Computed values

DFT-r2SCAN predicts that Na2YBiTe3Se (Pm) (-1% biaxial strain in the (010) plane) has a longest Bi–X distance (X = first-shell neighbor) of 3.123 Å and a strain along the (010) plane normal of 0.545 %.
DFT-r2SCAN predicts that Na2LaBiTeS3 (#6) (-0.5% uniaxial strain along [001]) has a longest Bi–X distance (X = first-shell neighbor) of 3.055 Å and a mean lateral strain ε_lat of 0.161 %.
DFT-r2SCAN predicts that La3SbBiAs (C2/c) (at 1 GPa) has a longest Bi–X distance (X = first-shell neighbor) of 3.332 Å and a change in cell volume of -1.689 %.